InGaPSb in P3m1, #156, (11-20) slab, 8.4 Å slab | DFT (PBE) (remark: doubtful: it includes the strain energy of another functional's geometry) | surface energy 0.13 J/m2